Calculated properties

[rVV10] tetragonal Pd6CoFe in P4/mmm, (001) biaxial strain, ε = -0.75%: net moment = 0.90 μB per atom
[DFT (PBEsol)] tetragonal AlCu2Ti3 in P4/mmm: volume = 14.4 Å³ per atom
[SCAN+rVV10] orthorhombic Al2MnGe in Cmcm, (010) biaxial strain, ε = +3%: density of states within about 0.2 eV of the Fermi level = 0.440 states/eV per atom, spin polarisation near the Fermi level = -54.98 %, largest spin moment on one atom = 0.676 μB
[DFT (PBEsol)] rhombohedral Sn2Os3Nb2 in R3m (remark: doubtful: the gap is so narrow that the bands may be crossed or inverted): computed smallest direct gap = 0.715 eV
[r2SCAN meta-GGA] rhombohedral Sn3Co8Mn4Si in R-3m: density = 8.864 g/cm³, mean distance to the nearest neighbour = 2.461 Å, lattice constant a = 4.140 Å, lattice constant c = 40.72 Å, mean distance from the Sn site to its 8 nearest neighbours = 2.564 Å
[HSE06 hybrid DFT] rhombohedral Mo2Hf2C3 in R-3m (remark: doubtful: it includes the strain energy of another functional's geometry): energy of formation = -0.26 eV per atom
[MACE-MPA-0 (machine-learned potential)] monoclinic Ga2In3Sb2As3 in Cm (remark: without LO-TO splitting): top optical phonon = 224 cm⁻¹
[r2SCAN meta-GGA] monoclinic CuBSSe in Cc, at a pressure of 8 GPa: mean electron mass = 0.41 electron masses